First-principles data

ordered In₀.₅Al₀.₅F₃ (R3̄) by r2SCAN => magnitude of the Al quadrupole coupling constant 0.435 MHz, position of the highest-frequency peak in the aluminum NQR spectrum 0.131 MHz, EFG tensor eigenvalue Vzz for F 11.7 ×10²¹ V/m², F-site field-gradient asymmetry parameter 0.23
BaCaAu2 (P4/mmm) by r2SCAN => magnitude of the Ca quadrupole coupling constant 2.57 MHz, position of the highest-frequency peak in the calcium NQR spectrum 0.550 MHz
BaSr6Ca8 (R-3) by r2SCAN => magnitude of the Sr quadrupole coupling constant 5.89 MHz, position of the highest-frequency peak in the strontium NQR spectrum 0.979 MHz
GaMnB (Cmmm) by r2SCAN => magnitude of the Ga quadrupole coupling constant 24.7 MHz, position of the highest-frequency peak in the gallium NQR spectrum 12.4 MHz, EFG tensor eigenvalue Vzz for B 0.57 ×10²¹ V/m², B-site field-gradient asymmetry parameter 0.87, magnitude of the B quadrupole coupling constant 0.563 MHz, position of the highest-frequency peak in the boron NQR spectrum 0.315 MHz